Simulation summary

Task: estimate the PET-MAD-S 1.6 (machine-learned potential) result for Ba2Sr2PbTe5 (space group Amm2).
Answer: highest Γ-point phonon frequency of the simulation cell 138.4 cm^-1 and enthalpy of mixing ΔH_mix from the I4/mmm end members Sr4PbTe5 and Ba4PbTe5 14.79 meV per atom

Task: estimate the r2SCAN+SOC result for the point defect Br(Cl) in Fr2TaCl6 (space group Fm-3m) (1/24 substitution).
Answer: substitution energy E_sub 0.44 eV